Relaxed structures from a DFT study of Cr on W's site at the 1/2⟨111⟩ 71° mixed dislocation in W (Im-3m)

They can include metastable forms and reference structures, such as a clean host or a free molecule. Learned potentials proposed many of the starting structures, and made any amorphous part.

The defect in the dipole's cell (CrW608), relaxed in PBEsol with the first 426 atoms held:
609
Lattice="37.532 0 -0.4553 1.2473 31.2353 0.4388 0 0 8.1959" pbc="T T T"
W 36.922 8.81 -0.157
W 33.022 10.916 -0.154
W 36.726 13.341 -0.213
W 25.342 1.913 -0.13
W 33.29 2.059 -0.055
W 29.279 4.149 -0.1
W 21.42 4.219 -0.142
W 37.208 4.397 -0.07
W 25.363 6.362 -0.116
W 33.159 6.452 -0.11
W 17.566 6.561 -0.118
W 29.231 8.595 -0.12
W 21.526 8.669 -0.101
W 25.385 10.83 -0.106
W 17.797 11.057 -0.054
W 29.192 13.066 -0.135
W 21.614 13.177 -0.065
W 37.399 0.061 0.01
W 13.908 8.953 -0.039
W 6.756 9.249 0.12
W 10.371 11.446 0.058
W 2.994 11.273 0.212
W 26.29 24.372 0.174
W 22.369 26.709 0.159
W 22.564 31.059 0.244
W 3.523 6.744 0.343
W 26.559 28.706 0.284
W 30.724 26.583 0.443
W 30.574 30.956 0.372
W 3.838 2.419 0.469
W 34.691 28.949 0.456
W 7.907 4.784 0.565
W 35.304 20.107 0.642
W 34.958 24.601 0.555
W 20.04 2.066 0.737
W 11.978 2.424 0.666
W 35.546 11.012 0.735
W 35.432 15.554 0.689
W 31.661 17.626 0.715
W 31.445 22.164 0.694
W 27.98 1.911 0.811
W 24.043 4.155 0.781
W 31.907 4.207 0.823
W 16.131 4.413 0.751
W 27.957 6.356 0.797
W 20.171 6.474 0.792
W 35.771 6.537 0.798
W 12.288 6.76 0.789
W 24.091 8.611 0.802
W 31.803 8.641 0.783
W 16.423 8.842 0.838
W 27.934 10.818 0.79
W 20.313 10.959 0.836
W 24.13 13.098 0.822
W 31.718 13.124 0.751
W 27.919 15.289 0.785
W 24.166 17.601 0.849
W 27.91 19.725 0.782
W 35.968 2.169 0.872
W 12.826 11.303 0.92
W 20.399 15.504 0.876
W 24.369 22.143 0.865
W 9.076 9.259 1.008
W 1.271 26.945 0.972
W 5.451 11.428 1.072
W 1.678 13.475 1.123
W 1.591 18.018 1.079
W 25.101 26.576 1.12
W 21.138 28.942 1.104
W 1.912 8.925 1.174
W 25.244 30.956 1.188
W 2.36 4.516 1.311
W 6.277 6.861 1.318
W 29.261 28.708 1.277
W 33.258 31.059 1.315
W 2.561 0.18 1.399
W 6.558 2.53 1.437
W 29.542 24.377 1.395
W 33.459 26.722 1.402
W 37.383 29.07 1.386
W 37.806 20.226 1.523
W 33.908 22.313 1.539
W 37.581 24.701 1.46
W 14.682 2.297 1.61
W 10.719 4.663 1.593
W 34.229 13.221 1.635
W 37.92 15.684 1.569
W 34.142 17.763 1.59
W 30.37 19.81 1.641
W 22.698 1.971 1.667
W 30.627 1.967 1.747
W 26.66 4.128 1.707
W 18.784 4.309 1.671
W 34.549 4.293 1.742
W 22.768 6.404 1.702
W 30.556 6.389 1.712
W 14.949 6.658 1.708
W 26.66 8.584 1.707
W 18.968 8.748 1.732
W 34.368 8.715 1.682
W 30.483 10.849 1.685
W 22.843 10.88 1.731
W 26.659 13.057 1.709
W 30.436 15.331 1.663
W 26.661 17.521 1.716
W 26.745 21.979 1.705
W 11.452 9.096 1.848
W 15.3 11.17 1.795
W 19.111 13.28 1.779
W 22.894 15.396 1.759
W 22.994 19.936 1.793
W 7.911 11.514 1.931
W 23.532 24.479 1.924
W 4.376 9.074 2.019
W 4.16 13.613 1.998
W 23.842 28.814 2.048
W 19.877 31.177 2.043
W 0.517 11.131 2.072
W 27.912 26.455 2.149
W 27.909 30.916 2.146
W 0.861 6.637 2.158
W 31.981 28.82 2.245
W 35.952 31.177 2.249
W 1.129 2.289 2.257
W 5.096 4.655 2.27
W 36.144 26.841 2.329
W 9.261 2.533 2.429
W 36.43 22.428 2.415
W 32.297 24.494 2.371
W 17.369 2.176 2.541
W 9.531 6.867 2.54
W 36.726 13.341 2.519
W 32.94 15.429 2.542
W 36.627 17.897 2.471
W 32.826 19.965 2.501
W 25.342 1.913 2.602
W 29.279 4.149 2.632
W 21.42 4.219 2.59
W 13.451 4.529 2.555
W 25.363 6.362 2.616
W 33.159 6.452 2.622
W 17.566 6.561 2.614
W 29.231 8.595 2.612
W 21.526 8.669 2.631
W 36.922 8.81 2.575
W 25.385 10.83 2.626
W 33.022 10.916 2.578
W 29.192 13.066 2.597
W 25.4 15.314 2.639
W 29.167 17.53 2.582
W 29.065 21.989 2.593
W 37.399 0.061 2.742
W 33.29 2.059 2.677
W 37.208 4.397 2.662
W 13.908 8.953 2.693
W 17.797 11.057 2.678
W 21.614 13.177 2.667
W 21.683 17.723 2.705
W 25.449 19.793 2.655
W 10.371 11.446 2.79
W 2.529 29.18 2.769
W 6.756 9.249 2.852
W 2.994 11.273 2.944
W 2.88 15.809 2.904
W 26.289 24.372 2.905
W 22.369 26.709 2.891
W 26.559 28.706 3.016
W 22.564 31.059 2.976
W 3.523 6.744 3.075
W 30.574 30.956 3.104
W 3.838 2.419 3.201
W 30.724 26.583 3.175
W 34.69 28.949 3.188
W 7.907 4.784 3.297
W 34.958 24.601 3.287
W 11.978 2.424 3.398
W 35.432 15.554 3.421
W 31.661 17.626 3.447
W 35.304 20.107 3.374
W 31.445 22.164 3.426
W 27.98 1.911 3.543
W 20.04 2.066 3.469
W 24.043 4.155 3.513
W 16.131 4.413 3.483
W 27.957 6.356 3.529
W 20.171 6.474 3.524
W 35.771 6.537 3.53
W 12.288 6.76 3.521
W 24.091 8.611 3.534
W 31.803 8.641 3.515
W 27.934 10.818 3.522
W 35.546 11.012 3.467
W 31.718 13.124 3.483
W 27.919 15.289 3.517
W 27.909 19.725 3.514
W 35.968 2.169 3.604
W 31.907 4.207 3.555
W 16.423 8.842 3.57
W 20.313 10.959 3.568
W 24.13 13.098 3.554
W 20.399 15.504 3.608
W 24.166 17.601 3.581
W 24.369 22.143 3.597
W 9.076 9.259 3.741
W 12.826 11.303 3.652
W 1.271 26.945 3.704
W 5.451 11.428 3.804
W 1.591 18.018 3.811
W 21.138 28.942 3.835
W 1.912 8.925 3.906
W 1.678 13.475 3.855
W 25.101 26.576 3.852
W 25.244 30.956 3.92
W 2.36 4.516 4.043
W 6.277 6.861 4.05
W 29.261 28.708 4.009
W 33.258 31.059 4.047
W 2.561 0.18 4.131
W 29.542 24.378 4.127
W 33.459 26.722 4.134
W 37.383 29.07 4.118
W 6.558 2.53 4.169
W 37.581 24.701 4.192
W 14.682 2.297 4.342
W 10.719 4.663 4.325
W 37.92 15.684 4.301
W 34.142 17.763 4.322
W 37.806 20.226 4.255
W 33.908 22.313 4.271
W 22.698 1.971 4.399
W 26.66 4.128 4.439
W 18.784 4.309 4.403
W 22.768 6.404 4.434
W 30.556 6.389 4.444
W 14.949 6.658 4.44
W 26.66 8.584 4.439
W 34.368 8.715 4.414
W 30.483 10.849 4.417
W 26.659 13.057 4.441
W 34.229 13.221 4.367
W 30.436 15.331 4.395
W 26.661 17.521 4.448
W 30.37 19.81 4.373
W 26.745 21.979 4.436
W 30.627 1.967 4.479
W 34.549 4.293 4.474
W 18.968 8.748 4.464
W 22.843 10.88 4.463
W 15.3 11.17 4.526
W 19.111 13.28 4.511
W 22.894 15.396 4.491
W 22.995 19.936 4.525
W 11.452 9.096 4.58
W 7.911 11.514 4.663
W 4.16 13.613 4.73
W 23.532 24.479 4.656
W 4.376 9.074 4.751
W 0.517 11.131 4.804
W 23.842 28.814 4.78
W 19.877 31.177 4.775
W 0.861 6.637 4.89
W 27.912 26.455 4.881
W 27.908 30.916 4.878
W 1.129 2.289 4.989
W 5.096 4.655 5.002
W 31.981 28.82 4.977
W 35.952 31.177 4.981
W 36.43 22.428 5.147
W 32.297 24.494 5.102
W 36.144 26.841 5.061
W 9.261 2.533 5.161
W 36.627 17.897 5.203
W 32.826 19.965 5.233
W 25.342 1.913 5.334
W 17.369 2.176 5.273
W 21.42 4.219 5.322
W 13.451 4.529 5.287
W 25.363 6.362 5.348
W 17.566 6.561 5.346
W 9.53 6.866 5.272
W 29.231 8.595 5.344
W 36.922 8.81 5.307
W 33.022 10.916 5.31
W 29.192 13.066 5.329
W 36.726 13.341 5.251
W 32.94 15.429 5.274
W 29.167 17.53 5.314
W 29.065 21.989 5.325
W 33.29 2.059 5.409
W 29.279 4.149 5.364
W 37.207 4.397 5.394
W 33.159 6.452 5.354
W 21.526 8.669 5.363
W 13.908 8.953 5.425
W 25.385 10.83 5.358
W 17.797 11.057 5.41
W 21.614 13.177 5.399
W 25.4 15.314 5.371
W 21.683 17.723 5.437
W 25.449 19.793 5.387
W 37.399 0.061 5.474
W 10.371 11.446 5.522
W 2.529 29.18 5.501
W 6.756 9.249 5.584
W 2.88 15.809 5.636
W 26.29 24.372 5.637
W 22.369 26.709 5.623
W 2.994 11.273 5.676
W 26.559 28.706 5.748
W 22.564 31.059 5.708
W 3.523 6.744 5.807
W 30.574 30.956 5.836
W 3.838 2.419 5.933
W 30.724 26.583 5.907
W 34.69 28.949 5.92
W 7.907 4.784 6.029
W 34.958 24.601 6.019
W 11.978 2.424 6.13
W 35.304 20.107 6.106
W 20.04 2.066 6.201
W 24.043 4.155 6.245
W 16.131 4.413 6.215
W 31.803 8.641 6.246
W 35.546 11.012 6.199
W 31.718 13.124 6.215
W 27.919 15.289 6.249
W 35.432 15.554 6.153
W 31.661 17.626 6.179
W 27.909 19.725 6.246
W 31.445 22.164 6.158
W 27.98 1.911 6.275
W 35.968 2.169 6.336
W 31.907 4.207 6.287
W 27.957 6.356 6.261
W 20.171 6.474 6.256
W 35.771 6.537 6.262
W 12.288 6.76 6.253
W 24.091 8.611 6.266
W 16.423 8.842 6.302
W 27.934 10.818 6.254
W 20.313 10.959 6.3
W 24.13 13.098 6.286
W 20.399 15.504 6.34
W 24.166 17.601 6.313
W 24.369 22.143 6.329
W 12.826 11.303 6.384
W 1.271 26.945 6.436
W 9.076 9.26 6.472
W 5.451 11.428 6.536
W 1.591 18.018 6.543
W 1.912 8.925 6.638
W 1.678 13.475 6.587
W 25.101 26.576 6.584
W 21.138 28.942 6.567
W 29.261 28.708 6.741
W 25.244 30.956 6.652
W 2.36 4.516 6.775
W 6.277 6.861 6.782
W 33.258 31.059 6.779
W 2.561 0.18 6.863
W 6.558 2.53 6.901
W 29.542 24.377 6.859
W 37.581 24.701 6.924
W 33.459 26.722 6.866
W 37.383 29.07 6.85
W 37.92 15.684 7.033
W 37.806 20.226 6.987
W 33.908 22.313 7.003
W 22.698 1.971 7.132
W 14.682 2.297 7.074
W 18.784 4.309 7.135
W 10.719 4.663 7.057
W 34.368 8.715 7.146
W 30.483 10.849 7.149
W 34.229 13.221 7.099
W 30.436 15.331 7.127
W 34.142 17.763 7.054
W 30.37 19.81 7.105
W 30.627 1.967 7.211
W 26.66 4.128 7.171
W 34.549 4.293 7.206
W 22.768 6.404 7.166
W 30.556 6.389 7.176
W 14.949 6.658 7.172
W 26.66 8.584 7.171
W 18.968 8.748 7.196
W 22.843 10.88 7.195
W 26.659 13.057 7.173
W 19.111 13.28 7.243
W 22.894 15.396 7.223
W 26.661 17.521 7.18
W 26.745 21.979 7.169
W 11.452 9.096 7.312
W 15.3 11.17 7.259
W 22.995 19.936 7.257
W 7.911 11.514 7.395
W 23.532 24.479 7.388
W 4.376 9.074 7.483
W 0.517 11.131 7.536
W 4.16 13.613 7.462
W 23.842 28.814 7.512
W 19.877 31.177 7.507
W 0.861 6.637 7.622
W 27.912 26.455 7.613
W 27.909 30.916 7.61
W 1.129 2.289 7.721
W 5.096 4.655 7.734
W 31.981 28.82 7.709
W 35.952 31.177 7.713
W 32.297 24.494 7.835
W 36.144 26.841 7.793
W 9.261 2.532 7.893
W 36.627 17.897 7.935
W 36.43 22.428 7.879
W 17.369 2.176 8.005
W 13.451 4.529 8.019
W 9.531 6.866 8.004
W 32.94 15.429 8.006
W 29.167 17.53 8.046
W 32.826 19.965 7.965
W 25.4 15.314 8.103
W 25.449 19.793 8.119
W 29.065 21.989 8.057
W 21.683 17.723 8.169
W 2.529 29.18 8.234
W 2.88 15.809 8.368
W 6.654 13.71 0.131
W 7.912 0.321 0.568
W 15.942 0.061 0.671
W 16.619 13.394 0.892
W 16.707 17.963 0.935
W 20.519 20.07 0.919
W 9.16 13.72 0.997
W 12.926 15.847 0.955
W 9.166 18.19 1.002
W 5.342 20.392 1.029
W 12.971 20.372 0.977
W 1.454 22.524 1.032
W 16.842 22.491 0.98
W 9.175 22.655 1
W 20.87 24.58 1.006
W 5.268 24.85 1.002
W 13.044 24.823 1.005
W 17.033 26.927 1.043
W 9.165 27.103 1.006
W 5.195 29.271 0.968
W 13.121 29.264 1.047
W 5.386 15.909 1.051
W 10.575 0.281 1.526
W 15.42 15.738 1.838
W 19.199 17.847 1.822
W 11.655 13.64 1.864
W 7.904 15.955 1.928
W 11.691 18.148 1.89
W 15.502 20.284 1.877
W 7.892 20.424 1.922
W 19.393 22.397 1.875
W 4.021 22.598 1.932
W 11.729 22.628 1.889
W 15.643 24.762 1.921
W 7.87 24.88 1.916
W 3.915 27.031 1.891
W 11.777 27.077 1.932
W 7.843 29.324 1.903
W 4.104 18.116 1.963
W 19.687 26.825 1.963
W 15.778 29.171 1.978
W 5.247 0.281 2.342
W 13.255 0.178 2.47
W 14.136 13.517 2.74
W 17.909 15.621 2.723
W 10.421 15.929 2.806
W 14.204 18.068 2.779
W 6.632 18.176 2.849
W 18.02 20.184 2.768
W 10.44 20.417 2.816
W 21.911 22.286 2.753
W 6.596 22.644 2.834
W 14.286 22.57 2.812
W 18.251 24.677 2.831
W 2.663 24.786 2.824
W 10.461 24.87 2.827
W 6.544 27.088 2.815
W 10.479 29.323 2.844
W 6.654 13.71 2.863
W 2.801 20.324 2.869
W 14.397 27.014 2.855
W 18.45 29.061 2.905
W 7.912 0.321 3.3
W 15.942 0.061 3.404
W 16.619 13.394 3.624
W 9.16 13.72 3.728
W 12.926 15.847 3.687
W 16.707 17.962 3.667
W 9.165 18.189 3.737
W 20.519 20.07 3.651
W 12.974 20.366 3.718
W 16.845 22.491 3.714
W 9.169 22.655 3.742
W 20.869 24.58 3.737
W 5.268 24.849 3.735
W 13.048 24.828 3.748
W 9.164 27.105 3.74
W 5.195 29.271 3.7
W 5.386 15.909 3.783
W 5.342 20.392 3.761
W 1.454 22.524 3.764
W 17.033 26.928 3.775
W 13.121 29.264 3.779
W 10.575 0.281 4.258
W 11.655 13.64 4.596
W 15.419 15.739 4.571
W 19.199 17.848 4.554
W 11.691 18.148 4.625
W 15.502 20.283 4.611
W 19.395 22.397 4.607
W 3.915 27.031 4.623
W 7.842 29.325 4.635
W 7.904 15.953 4.66
W 4.104 18.116 4.695
W 7.892 20.425 4.657
W 4.023 22.598 4.664
W 11.73 22.628 4.667
W 15.643 24.762 4.656
W 7.87 24.879 4.65
W 19.687 26.825 4.695
W 11.777 27.077 4.666
W 15.777 29.169 4.71
W 5.246 0.281 5.074
W 13.255 0.178 5.201
W 14.136 13.517 5.472
W 17.909 15.621 5.455
W 10.421 15.929 5.538
W 14.204 18.069 5.513
W 18.02 20.184 5.501
W 21.911 22.286 5.485
W 6.544 27.088 5.547
W 6.654 13.71 5.595
W 6.632 18.176 5.581
W 2.8 20.324 5.6
W 10.442 20.422 5.559
W 6.598 22.644 5.568
W 14.279 22.57 5.554
W 18.25 24.677 5.563
W 2.663 24.786 5.556
W 10.465 24.864 5.57
W 14.395 27.012 5.59
W 18.45 29.062 5.637
W 10.48 29.322 5.576
W 7.912 0.321 6.032
W 15.942 0.061 6.135
W 16.619 13.394 6.356
W 12.926 15.848 6.42
W 16.706 17.963 6.4
W 20.519 20.07 6.383
W 16.845 22.492 6.446
W 5.195 29.271 6.432
W 9.16 13.72 6.461
W 5.386 15.909 6.515
W 9.165 18.189 6.469
W 5.343 20.392 6.493
W 12.965 20.383 6.456
W 1.454 22.524 6.496
W 9.191 22.655 6.48
W 20.869 24.58 6.47
W 5.269 24.849 6.467
W 13.036 24.809 6.485
W 17.033 26.927 6.507
W 9.164 27.105 6.472
W 13.121 29.263 6.511
W 10.575 0.281 6.99
W 11.655 13.641 7.328
W 15.42 15.738 7.302
W 19.199 17.848 7.286
W 15.498 20.286 7.342
W 19.394 22.397 7.34
W 7.904 15.954 7.393
W 4.105 18.116 7.427
W 11.691 18.152 7.356
W 7.896 20.427 7.388
W 4.021 22.598 7.395
Cr 11.729 22.628 7.377
W 15.639 24.76 7.386
W 7.873 24.877 7.381
W 19.687 26.825 7.427
W 3.915 27.031 7.355
W 11.777 27.073 7.397
W 15.778 29.17 7.442
W 7.842 29.325 7.367
W 5.247 0.281 7.806
W 13.255 0.178 7.933
W 14.136 13.517 8.204
W 17.909 15.621 8.187
W 14.204 18.068 8.243
W 18.019 20.184 8.232
W 21.911 22.286 8.217
W 10.421 15.93 8.27
W 6.632 18.177 8.312
W 2.8 20.324 8.332
W 10.45 20.436 8.274
W 6.596 22.645 8.298
W 14.264 22.571 8.269
W 18.25 24.677 8.295
W 2.663 24.786 8.288
W 10.472 24.853 8.286
W 14.397 27.014 8.319
W 6.545 27.088 8.278
W 10.48 29.321 8.308
W 18.45 29.062 8.369
